First-principles data

[rev-vdW-DF2] Al(C2H5)2(C5H7O2) at the Al/Ni-terminated NiAl (110) surface, acac: acetylacetonate: longest C-O bond length within the adsorbate = 1.47 Å
[rev-vdW-DF2] Ru(CH3C(CH)C(CH2)CH3)(CO)3(ads) on Ru(10-15): longest C-O bond length within the adsorbate = 1.23 Å
[rev-vdW-DF2] MoO2(acac)2 adsorbed on Mo(321), acac: acetylacetonate (remark: some starts fell apart, so it may be short-lived): longest C-O bond length within the adsorbate = 1.41 Å
[rev-vdW-DF2] Ir(CH2CHCH2)(CO)3 adsorbed on Ir(211) (remark: some starts fell apart, so it may be short-lived): longest C-O bond length within the adsorbate = 1.18 Å